Relaxed structures from a DFT study of an O vacancy near the interface of orthorhombic HfO2(100) on amorphous SiO2

They can include metastable forms and reference structures, such as a clean host or a free molecule. Learned potentials proposed many of the starting structures, and made any amorphous part.

A periodic cell (Hf50O173Si37, charge -1, net moment 1 μB), relaxed in HSE06:
260
Lattice="11.2608 0 0 0.0512 11.2991 0 0 0 25.829" pbc="T T T"
O 9.674 7.943 0.024
O 11.173 10.18 0.043
O 2.908 5.988 0.116
O 6.739 1.044 0.166
O 4.951 7.644 0.236
O 7.263 8.826 0.244
O 9.282 1.918 0.312
O 0.383 6.75 0.326
O 2.449 10.887 0.376
O 4.791 4.086 0.582
Hf 2.392 1.796 0.931
Hf 9.088 4.12 0.973
Hf 1.179 4.973 1.024
Hf 3.564 9.283 1.097
Hf 11.258 8.542 1.216
Hf 6.814 10.647 1.273
Hf 10.416 0.594 1.441
Hf 5.842 2.727 1.422
Hf 4.606 5.876 1.36
Hf 8.196 7.369 1.4
O 4.218 1.466 1.713
O 8.78 10.683 1.747
O 10.891 3.727 1.879
O 6.565 6.197 1.871
O 1.876 8.413 1.886
O 0.925 1.067 2.448
O 2.035 3.302 2.427
O 5.278 10.017 2.382
O 7.605 3.332 2.454
O 3.011 5.492 2.539
O 8.835 5.577 2.586
O 9.863 7.9 2.566
O 6.518 0.918 2.717
O 4.157 7.785 2.668
O 11.002 10.172 2.683
O 0.668 6.162 2.954
O 7.462 8.687 2.964
O 3.016 10.667 3.038
O 9.751 1.635 3.102
Hf 4.61 0.562 3.585
Hf 0.274 2.83 3.61
Hf 6.95 5.091 3.617
Hf 2.386 7.262 3.611
Hf 9.234 9.665 3.704
Hf 3.516 3.995 3.914
Hf 7.898 1.825 4.019
Hf 10.224 6.271 4.025
Hf 5.623 8.578 3.963
Hf 1.275 10.829 3.976
O 3.398 1.91 4.463
O 10.31 4.218 4.536
O 5.874 6.571 4.535
O 1.251 8.74 4.498
O 8.095 11.07 4.554
O 0.494 1.281 5.023
O 9.523 8.075 5.048
O 5.047 10.339 5.014
O 7.274 3.57 5.07
O 2.789 5.799 5.074
O 1.679 3.546 5.203
O 8.447 5.806 5.235
O 3.93 8.067 5.249
O 6.154 1.3 5.305
O 10.672 10.33 5.253
O 4.701 4.245 5.651
O 0.19 6.517 5.715
O 6.934 8.822 5.681
O 2.423 11.031 5.745
O 9.119 2.026 5.758
Hf 4.556 6.322 6.229
Hf 0.073 8.594 6.243
Hf 2.283 1.798 6.252
Hf 9.068 4.074 6.274
Hf 6.827 10.857 6.259
Hf 10.314 0.626 6.585
Hf 5.843 2.875 6.641
Hf 1.37 5.106 6.609
Hf 8.07 7.397 6.572
Hf 3.636 9.647 6.593
O 6.388 6.212 7.124
O 1.909 8.526 7.13
O 4.109 1.749 7.175
O 10.9 3.971 7.168
O 8.634 10.799 7.18
O 0.812 1.14 7.583
O 9.854 7.932 7.623
O 5.389 10.211 7.639
O 7.605 3.432 7.715
O 3.144 5.639 7.654
O 8.739 5.668 7.83
O 4.259 7.949 7.843
O 10.993 10.171 7.798
O 6.496 1.162 7.948
O 1.983 3.38 7.909
O 0.768 6.241 8.33
O 7.495 8.535 8.333
O 9.735 1.749 8.421
O 5.232 3.953 8.402
O 3.068 10.787 8.37
Hf 2.489 7.398 8.838
Hf 9.19 9.699 8.85
Hf 4.716 0.643 8.92
Hf 0.179 2.876 8.912
Hf 6.918 5.204 8.884
Hf 1.214 10.788 9.119
Hf 10.174 6.397 9.152
Hf 7.897 1.924 9.322
Hf 3.412 4.026 9.315
Hf 5.674 8.677 9.266
O 1.215 8.735 9.645
O 5.677 6.585 9.683
O 10.277 4.335 9.817
O 3.519 1.958 9.97
O 8.249 11.222 9.956
O 0.632 1.222 10.085
O 2.726 5.816 10.227
O 9.564 8.137 10.213
O 5.144 10.441 10.226
O 10.667 10.342 10.328
O 7.269 3.707 10.391
O 8.379 5.956 10.377
O 3.869 8.174 10.519
O 6.159 1.458 10.595
O 1.598 3.534 10.6
O 4.633 4.294 11.03
O 11.268 6.548 10.994
O 6.969 8.927 10.951
O 9.103 2.208 11.136
O 2.257 10.819 11.098
Hf 4.446 6.385 11.409
Hf 0.124 8.639 11.405
Hf 2.161 1.554 11.477
Hf 9.007 4.266 11.465
Hf 9.934 0.413 11.639
Hf 6.708 10.933 11.634
Hf 1.23 5.255 11.819
Hf 8.201 7.538 11.81
Hf 5.89 3.046 12.069
O 6.362 6.336 12.14
O 1.809 8.222 12.285
Hf 3.337 9.473 12.267
O 10.812 3.986 12.491
O 0.277 1.483 12.582
O 8.432 11.055 12.57
O 3.002 5.795 12.798
O 3.457 1.014 12.933
O 9.865 8.164 12.857
O 10.956 10.296 12.898
O 8.761 5.791 12.958
O 5.158 10.362 13.042
O 6.073 1.268 13.095
O 4.605 7.714 13.142
O 1.887 3.275 13.241
O 7.451 3.793 13.197
Si 0.276 2.868 13.384
Si 6.085 7.203 13.547
O 7.274 8.24 13.528
O 4.532 3.416 13.556
Si 4.774 0.517 13.739
O 0.799 5.837 13.746
Si 10.31 9.266 13.981
Si 7.797 5.141 14.109
O 2.726 9.85 14.152
Si 2.275 6.114 14.284
Si 3.159 3.505 14.35
O 6.464 5.986 14.595
O 10.977 2.677 14.839
O 0.316 8.72 14.806
O 2.887 4.881 15.143
Si 1.892 8.915 15.144
O 9.184 9.605 15.095
O 2.538 7.425 15.164
O 4.751 0.677 15.37
O 2.845 2.349 15.447
O 8.683 4.981 15.45
O 0.374 0.303 15.95
Si 11.017 1.769 16.17
Si 4.089 1.828 16.329
O 9.48 7.356 16.414
O 5.034 3.154 16.492
O 9.472 1.562 16.594
Si 9.191 8.946 16.586
Si 9.382 5.772 16.686
O 1.814 9.523 16.667
O 10.779 5.027 17.028
Si 0.58 10.463 17.115
O 0.544 2.641 17.277
O 7.466 3.087 17.277
O 7.768 9.159 17.388
O 10.432 9.665 17.362
Si 6.006 3.597 17.701
O 3.672 1.399 17.843
Si 8.656 2.182 17.837
Si 11.047 3.819 18.086
O 6.061 5.173 18.093
O 8.598 5.572 18.068
O 0.853 0.001 18.467
O 8.014 0.985 18.692
O 9.696 3.112 18.669
Si 7.056 8.916 18.853
O 5.529 2.782 19.007
Si 7.302 5.813 18.957
O 5.445 9.062 19.148
O 7.286 7.382 19.245
Si 4.237 1.866 19.308
O 0.673 4.319 19.309
O 1.273 6.885 19.655
O 7.778 9.937 19.875
Si 0.337 10.927 19.933
Si 8.42 0.087 19.966
O 0.555 9.35 20.021
O 10.047 11.243 20.016
O 4.714 0.567 20.112
Si 1.163 5.426 20.346
O 3.276 2.671 20.351
O 7.431 5.062 20.371
O 3.078 8.699 20.395
Si 1.539 8.215 20.543
Si 4.684 8.785 20.578
O 2.635 5.1 20.884
O 0.988 0.44 21.116
O 5.068 4.34 21.212
O 7.992 0.862 21.288
O 5.215 7.445 21.314
Si 3.551 3.901 21.41
O 0.187 5.509 21.636
Si 4.681 0.197 21.693
Si 6.576 4.615 21.664
O 5.054 9.927 21.667
O 1.029 7.936 22.055
O 7.239 3.261 22.211
O 3.252 0.453 22.332
Si 7.241 1.673 22.428
Si 1.68 0.66 22.546
O 5.742 1.083 22.525
O 6.514 5.774 22.792
Si 0.453 6.609 22.809
Si 5.481 7.024 22.861
O 3.325 3.665 22.997
O 1.356 2.133 23.129
O 4.104 6.683 23.604
O 1.238 10.868 23.644
O 10.367 6.729 23.676
O 6.179 8.218 23.721
O 8.079 1.437 23.788
O 1.642 6.224 23.802
Si 2.473 2.845 24.116
Si 2.848 6.948 24.629
O 3.28 1.718 24.912
O 2.684 8.471 25.127
Si 5.876 8.666 25.229
Si 1.144 11.025 25.235
Si 7.901 1.932 25.293
Si 10.176 6.398 25.273
O 1.86 3.56 25.487
O 10.646 4.772 25.541
O 5.216 10.092 25.612
O 0.58 1.192 25.749
O 7.41 3.422 25.654
O 8.61 5.876 25.809

A periodic cell (Hf50O173Si37, charge -2), relaxed in HSE06:
260
Lattice="11.2608 0 0 0.0512 11.2991 0 0 0 25.829" pbc="T T T"
O 9.645 8.021 0.001
O 11.233 10.309 0.045
O 6.742 0.893 0.143
O 7.292 8.825 0.21
O 9.252 1.925 0.289
O 2.915 5.937 0.259
O 0.292 6.771 0.36
O 2.505 11.04 0.375
O 4.341 3.742 0.75
Hf 2.591 2.009 0.896
Hf 8.94 4.137 0.949
Hf 1.004 4.936 0.908
Hf 11.233 8.63 1.174
Hf 3.506 9.466 1.25
Hf 4.769 5.682 1.311
Hf 6.865 10.571 1.341
Hf 10.467 0.693 1.448
Hf 8.178 7.413 1.444
Hf 5.879 2.79 1.51
O 8.857 10.74 1.732
O 4.244 1.422 1.826
O 10.794 3.71 1.845
O 1.795 8.456 1.918
O 6.411 6.736 2.339
O 1.992 3.492 2.4
O 1.016 1.144 2.47
O 7.806 3.212 2.535
O 8.778 5.606 2.54
O 4.098 7.904 2.549
O 5.296 10.039 2.454
O 9.888 7.91 2.554
O 6.539 0.932 2.741
O 11.054 10.222 2.669
O 3.488 5.564 2.833
O 7.53 8.913 2.907
O 0.765 6.08 2.953
O 3.022 10.637 3.059
O 9.821 1.587 3.17
Hf 6.944 4.984 3.5
Hf 4.664 0.5 3.64
Hf 0.269 2.848 3.583
Hf 2.423 7.266 3.569
Hf 9.303 9.723 3.689
Hf 5.703 8.302 3.81
Hf 3.428 4 4.048
Hf 10.258 6.263 4.008
Hf 1.282 10.868 3.982
Hf 7.915 1.817 4.059
O 3.417 1.889 4.474
O 10.308 4.225 4.523
O 1.285 8.732 4.518
O 5.776 6.334 4.612
O 8.145 11.068 4.593
O 0.514 1.3 5.045
O 9.557 8.1 5.024
O 5.062 10.281 5.041
O 7.268 3.579 5.124
O 1.676 3.525 5.221
O 2.709 5.802 5.168
O 8.511 5.826 5.234
O 3.976 8.008 5.189
O 6.162 1.259 5.327
O 10.721 10.345 5.253
O 6.936 8.719 5.612
O 0.152 6.495 5.725
O 9.14 2.041 5.792
O 4.608 4.181 5.755
O 2.44 11.015 5.756
Hf 0.096 8.582 6.225
Hf 6.822 10.767 6.215
Hf 2.292 1.77 6.265
Hf 9.065 4.09 6.272
Hf 4.55 6.29 6.263
Hf 3.671 9.599 6.54
Hf 10.318 0.622 6.585
Hf 1.357 5.102 6.645
Hf 8.101 7.371 6.56
Hf 5.857 2.847 6.659
O 1.93 8.473 7.121
O 4.114 1.716 7.192
O 10.895 3.95 7.183
O 6.404 6.2 7.153
O 8.637 10.771 7.177
O 0.816 1.119 7.598
O 9.867 7.92 7.629
O 5.402 10.175 7.642
O 7.622 3.418 7.745
O 3.141 5.604 7.724
O 8.75 5.653 7.842
O 4.271 7.923 7.831
O 11.009 10.152 7.794
O 1.981 3.355 7.923
O 6.495 1.147 7.968
O 0.767 6.232 8.349
O 7.503 8.532 8.326
O 9.741 1.714 8.447
O 5.247 3.929 8.431
O 3.076 10.746 8.363
Hf 2.501 7.388 8.842
Hf 9.202 9.688 8.836
Hf 4.712 0.613 8.911
Hf 0.175 2.856 8.917
Hf 6.922 5.189 8.888
Hf 1.226 10.773 9.111
Hf 10.172 6.391 9.159
Hf 7.893 1.908 9.324
Hf 3.412 4.019 9.314
Hf 5.685 8.66 9.258
O 1.218 8.719 9.649
O 5.675 6.57 9.696
O 10.284 4.322 9.833
O 3.524 1.935 9.973
O 8.255 11.203 9.969
O 0.639 1.204 10.095
O 9.564 8.127 10.221
O 5.154 10.418 10.231
O 2.719 5.806 10.254
O 10.676 10.328 10.327
O 7.271 3.693 10.416
O 8.382 5.943 10.385
O 3.87 8.161 10.52
O 6.167 1.441 10.609
O 1.6 3.519 10.608
O 4.63 4.281 11.043
O 11.266 6.536 11.008
O 6.972 8.905 10.957
O 9.108 2.195 11.15
O 2.269 10.806 11.099
Hf 4.449 6.371 11.414
Hf 0.129 8.627 11.403
Hf 2.168 1.544 11.472
Hf 9.013 4.25 11.47
Hf 9.937 0.399 11.633
Hf 6.72 10.917 11.63
Hf 1.233 5.241 11.821
Hf 8.206 7.525 11.812
Hf 5.897 3.032 12.065
O 6.368 6.318 12.15
O 1.813 8.215 12.292
Hf 3.346 9.461 12.255
O 10.812 3.971 12.511
O 0.279 1.467 12.595
O 8.443 11.035 12.576
O 3.005 5.781 12.81
O 3.466 1.008 12.931
O 9.868 8.154 12.864
O 10.963 10.286 12.9
O 8.765 5.778 12.965
O 5.162 10.351 13.041
O 6.088 1.255 13.101
O 4.61 7.701 13.146
O 1.892 3.268 13.236
O 7.452 3.778 13.212
Si 0.284 2.853 13.393
O 7.279 8.226 13.537
O 4.539 3.405 13.565
Si 6.09 7.19 13.55
Si 4.783 0.507 13.731
O 0.799 5.829 13.752
Si 10.314 9.259 13.981
Si 7.798 5.129 14.111
O 2.735 9.84 14.149
Si 3.16 3.498 14.344
Si 2.276 6.101 14.288
O 6.467 5.976 14.605
O 0.32 8.716 14.812
O 11.02 2.67 14.866
Si 1.9 8.903 15.134
O 9.191 9.599 15.103
O 2.883 4.867 15.15
O 2.542 7.412 15.166
O 4.759 0.673 15.363
O 2.834 2.335 15.435
O 8.686 4.973 15.454
O 0.387 0.298 15.99
Si 11.024 1.762 16.194
Si 4.086 1.825 16.308
O 9.486 7.347 16.415
O 5.01 3.168 16.473
O 9.467 1.554 16.582
Si 9.196 8.935 16.591
Si 9.379 5.764 16.689
O 1.828 9.502 16.664
O 10.767 5.007 17.046
Si 0.596 10.433 17.129
O 7.448 3.092 17.219
O 0.52 2.623 17.335
O 7.773 9.149 17.398
O 10.443 9.642 17.369
Si 5.997 3.609 17.669
O 3.674 1.387 17.817
Si 8.617 2.173 17.802
Si 11.001 3.806 18.12
O 6.061 5.18 18.083
O 8.592 5.58 18.072
O 0.942 11.222 18.502
O 7.943 0.984 18.646
O 9.635 3.098 18.665
Si 7.033 8.916 18.854
O 5.534 2.784 18.971
Si 7.294 5.816 18.962
O 5.416 9.047 19.126
Si 4.242 1.871 19.273
O 7.272 7.385 19.258
O 0.567 4.316 19.378
O 1.144 6.894 19.683
Si 8.374 0.112 19.933
O 7.732 9.959 19.873
Si 0.286 10.91 19.944
O 10.005 11.279 19.922
O 4.731 0.583 20.082
O 0.444 9.334 20.127
O 3.262 2.685 20.285
O 3.013 8.697 20.312
O 7.431 5.066 20.374
Si 1.125 5.431 20.373
Si 4.619 8.772 20.543
Si 1.486 8.211 20.566
O 2.652 5.136 20.75
O 0.907 0.437 21.128
O 5.061 4.346 21.144
O 7.981 0.91 21.252
Si 3.536 3.933 21.323
O 5.127 7.435 21.293
O 4.965 9.925 21.625
Si 4.653 0.203 21.658
Si 6.548 4.63 21.655
O 0.271 5.477 21.746
O 1.104 7.91 22.107
O 7.186 3.271 22.22
O 3.217 0.512 22.254
Si 7.216 1.678 22.42
Si 1.651 0.704 22.522
O 5.73 1.052 22.504
O 6.457 5.793 22.772
O 3.269 3.729 22.901
Si 0.496 6.615 22.895
Si 5.413 7.044 22.855
O 1.304 2.192 23.038
O 4.028 6.667 23.574
O 6.111 8.287 23.641
O 10.359 6.774 23.677
O 1.268 10.959 23.68
O 8.056 1.437 23.771
Si 2.406 2.919 24.022
O 1.619 6.271 23.971
O 3.244 1.805 24.807
Si 2.906 6.91 24.767
Si 5.904 8.478 25.237
Si 7.852 1.843 25.307
O 1.776 3.669 25.334
Si 10.092 6.466 25.273
O 2.862 8.418 25.302
Si 1.191 11.202 25.268
O 10.52 4.811 25.507
O 7.293 3.327 25.672
O 0.637 1.354 25.791
O 8.513 5.96 25.806
O 5.376 7.08 25.794
O 5.134 9.805 25.764

A periodic cell (Hf50O173Si37, charge -2), relaxed in HSE06:
260
Lattice="11.2608 0 0 0.0512 11.2991 0 0 0 25.829" pbc="T T T"
O 2.955 5.914 0.013
O 6.792 0.959 0.181
O 0.455 6.721 0.237
O 5.046 7.585 0.242
O 9.698 7.846 0.156
O 7.333 8.79 0.213
O 11.267 10.008 0.167
O 9.328 1.879 0.308
O 2.528 10.844 0.366
O 4.793 4.068 0.659
Hf 2.402 1.722 0.933
Hf 1.211 4.936 0.91
Hf 9.078 4.136 0.983
Hf 3.634 9.228 1.024
Hf 6.825 10.561 1.321
Hf 10.428 0.523 1.44
Hf 5.872 2.666 1.398
Hf 4.55 5.866 1.413
Hf 8.133 7.265 1.442
Hf 11.268 8.338 1.417
O 4.232 1.449 1.704
O 8.789 10.7 1.786
O 10.951 3.786 1.862
O 1.956 8.508 1.881
O 6.53 6.072 2.002
O 0.899 1.056 2.438
O 2.071 3.239 2.388
O 2.759 5.535 2.434
O 9.018 5.594 2.438
O 5.195 10.043 2.359
O 7.569 3.388 2.471
O 9.67 7.96 2.643
O 6.536 0.898 2.723
O 4.181 7.756 2.668
O 10.993 10.14 2.75
O 0.543 6.593 2.9
O 7.362 8.81 2.894
O 9.751 1.675 3.072
O 3.008 10.802 3.138
Hf 4.612 0.635 3.607
Hf 0.256 2.838 3.581
Hf 2.376 7.327 3.61
Hf 6.412 4.902 3.721
Hf 9.202 9.709 3.728
Hf 3.471 4.052 3.821
Hf 7.893 1.873 4.004
Hf 10.128 6.302 4.026
Hf 5.607 8.634 3.972
Hf 1.267 10.865 4.004
O 3.423 1.987 4.506
O 10.345 4.256 4.521
O 1.292 8.814 4.545
O 5.956 6.705 4.635
O 8.095 11.138 4.584
O 0.495 1.316 5.026
O 2.798 5.825 5.04
O 5.044 10.386 5.027
O 7.306 3.572 5.125
O 9.509 8.123 5.082
O 1.66 3.591 5.2
O 6.141 1.338 5.316
O 8.516 5.837 5.323
O 3.903 8.121 5.25
O 10.651 10.364 5.287
O 4.871 4.361 5.495
O 9.151 2.064 5.746
O 0.213 6.565 5.691
O 6.962 8.903 5.678
O 2.412 11.093 5.797
Hf 2.28 1.854 6.247
Hf 4.557 6.388 6.198
Hf 0.064 8.621 6.242
Hf 9.079 4.109 6.272
Hf 6.829 10.905 6.263
Hf 10.312 0.663 6.587
Hf 5.863 2.918 6.635
Hf 1.358 5.15 6.584
Hf 8.049 7.423 6.562
Hf 3.623 9.701 6.596
O 4.107 1.829 7.191
O 10.904 4.025 7.186
O 6.368 6.266 7.162
O 1.902 8.577 7.154
O 8.628 10.862 7.214
O 0.8 1.188 7.593
O 3.14 5.676 7.627
O 9.841 7.965 7.637
O 5.378 10.262 7.644
O 7.607 3.47 7.733
O 10.99 10.202 7.814
O 1.982 3.422 7.916
O 8.721 5.706 7.875
O 4.254 7.996 7.851
O 6.493 1.213 7.956
O 0.763 6.287 8.33
O 7.486 8.588 8.348
O 9.732 1.799 8.437
O 5.221 4.013 8.377
O 3.068 10.838 8.39
Hf 2.481 7.434 8.828
Hf 9.188 9.732 8.849
Hf 4.712 0.688 8.916
Hf 0.18 2.916 8.911
Hf 6.913 5.249 8.89
Hf 1.208 10.826 9.116
Hf 10.166 6.436 9.154
Hf 7.898 1.966 9.325
Hf 3.41 4.065 9.302
Hf 5.669 8.72 9.266
O 5.677 6.634 9.706
O 1.223 8.771 9.662
O 10.281 4.372 9.836
O 3.524 2.002 9.984
O 8.254 11.262 9.981
O 0.638 1.258 10.088
O 2.73 5.85 10.223
O 9.559 8.174 10.229
O 5.15 10.485 10.227
O 10.667 10.378 10.337
O 7.266 3.744 10.4
O 8.377 5.994 10.402
O 3.866 8.216 10.542
O 6.158 1.498 10.601
O 1.596 3.571 10.607
O 4.637 4.33 11.027
O 11.273 6.586 10.999
O 6.962 8.961 10.973
O 2.255 10.852 11.11
O 9.096 2.244 11.152
Hf 4.448 6.421 11.413
Hf 0.122 8.675 11.405
Hf 2.16 1.588 11.475
Hf 9.006 4.301 11.47
Hf 9.916 0.443 11.642
Hf 6.709 10.968 11.633
Hf 1.226 5.287 11.814
Hf 8.196 7.571 11.82
Hf 5.888 3.078 12.061
O 6.362 6.354 12.159
O 1.799 8.259 12.309
Hf 3.33 9.504 12.265
O 10.811 4.019 12.5
O 0.27 1.511 12.581
O 8.426 11.086 12.591
O 2.996 5.823 12.799
O 3.448 1.042 12.943
O 9.868 8.187 12.865
O 10.949 10.328 12.907
O 8.762 5.819 12.974
O 5.153 10.387 13.038
O 6.066 1.298 13.098
O 1.885 3.297 13.248
O 7.446 3.816 13.204
O 4.604 7.731 13.163
Si 0.273 2.894 13.381
O 4.529 3.444 13.559
Si 6.084 7.221 13.563
O 7.273 8.258 13.55
Si 4.768 0.539 13.734
O 0.796 5.861 13.753
Si 10.312 9.291 13.983
Si 7.796 5.16 14.114
O 2.734 9.875 14.169
Si 2.273 6.137 14.284
Si 3.157 3.527 14.351
O 6.468 6.005 14.614
O 10.976 2.694 14.838
O 0.316 8.753 14.82
O 2.885 4.903 15.145
Si 1.895 8.938 15.15
O 9.18 9.61 15.099
O 2.532 7.444 15.174
O 4.746 0.684 15.368
O 2.845 2.371 15.453
O 8.687 4.979 15.452
O 0.379 0.309 15.94
Si 11.023 1.774 16.157
Si 4.083 1.828 16.327
O 9.499 7.352 16.421
O 5.037 3.145 16.504
O 9.479 1.559 16.587
Si 9.197 8.941 16.582
Si 9.393 5.766 16.683
O 1.815 9.539 16.681
O 10.79 5.023 17.036
Si 0.574 10.477 17.116
O 0.552 2.639 17.269
O 7.468 3.052 17.297
O 7.77 9.135 17.382
O 10.426 9.677 17.361
Si 6.01 3.568 17.714
O 3.67 1.381 17.839
Si 8.672 2.158 17.843
Si 11.054 3.808 18.087
O 6.064 5.146 18.097
O 8.604 5.551 18.059
O 0.816 0.039 18.464
O 8.065 0.945 18.701
O 9.706 3.096 18.671
Si 7.063 8.882 18.843
O 5.534 2.742 19.014
Si 7.31 5.782 18.954
O 5.45 9.023 19.123
O 7.302 7.351 19.243
Si 4.236 1.832 19.309
O 0.675 4.287 19.321
O 1.308 6.839 19.634
O 0.612 9.303 19.887
O 7.776 9.902 19.87
Si 0.35 10.877 19.926
Si 8.437 0.04 19.98
O 4.698 0.53 20.116
O 10.058 11.157 20.074
O 3.273 2.64 20.344
O 7.44 5.007 20.352
Si 1.165 5.398 20.354
O 3.105 8.647 20.404
Si 1.555 8.183 20.503
Si 4.711 8.739 20.566
O 2.633 5.063 20.895
O 1.017 0.31 21.146
O 5.073 4.301 21.219
O 7.994 0.815 21.293
O 5.271 7.402 21.281
Si 3.551 3.863 21.409
O 0.168 5.521 21.622
O 5.099 9.882 21.645
Si 4.693 0.144 21.697
Si 6.591 4.563 21.652
O 0.975 7.962 21.998
O 7.249 3.209 22.196
O 3.269 0.352 22.36
Si 7.251 1.625 22.443
O 5.748 1.041 22.523
Si 1.694 0.532 22.587
O 6.566 5.731 22.765
Si 0.434 6.636 22.788
Si 5.533 6.98 22.832
O 3.307 3.605 22.982
O 1.369 2.017 23.131
O 4.15 6.621 23.539
O 1.67 6.242 23.713
O 10.363 6.768 23.675
O 6.224 8.17 23.693
O 1.256 10.742 23.684
O 8.094 1.395 23.793
Si 2.474 2.766 24.1
Si 2.896 6.901 24.561
O 3.322 1.696 24.918
O 2.803 8.425 25.063
Si 5.951 8.614 25.211
Si 7.936 1.868 25.316
Si 10.153 6.381 25.267
Si 1.169 10.877 25.289
O 1.817 3.494 25.432
O 10.611 4.766 25.499
O 5.277 10.036 25.579
O 0.595 1.063 25.739
O 7.407 3.349 25.667
O 8.54 5.85 25.735
